DFT results

r2SCAN gives an O atom (bonded to 2 In, 1 Ga and 1 Zn; 3.47 Å from the defect) at an O vacancy (charge +2; the missing O was bonded to 3 In and 1 Zn; nearest metals In at 2.2 Å, In at 2.4 Å, Zn at 2.7 Å, In at 2.7 Å and Zn at 2.9 Å) in a-InGaZnO (In:Ga:Zn = 3:1:1) (remark: not checked against measurements; a learned potential made the glass; without the cell's charged background, about 0.2 eV higher per unit of positive charge; with the core hole its sign may differ) an initial-state O 1s binding-energy shift (relative to its element's mean in the defect-free film) of 0.38 eV and an initial-state O 1s binding-energy shift (relative to the same atom without the defect) of 0.17 eV.
HSE06 ΔSCF on r2SCAN+rVV10 geometries gives a surface O atom (bonded to Zn and Ga, and to Si of the adsorbate; 0.4 Å below the adsorbate-free surface's top heavy atom) beside reacted SiH2(NEt2)2 (turned into C8H23N2Si (with H from the slab, on Ga and O)) on amorphous InGaZnO$_{4}$ surface with OH at an areal density of 6.9 nm⁻² (surface coverage 0.43 nm⁻²) (remark: its lab check passed, but had no case like this; one small patch, and a learned potential made the glass; the surface is metastable, as it has a lower form; other products may be lower) a core-level O 1s binding energy (from the vacuum level of the adsorbate-free surface, calibrated to one measured line) of 535.79 eV and a core-level O 1s binding-energy shift (relative to the substrate's own line) of 1.25 eV.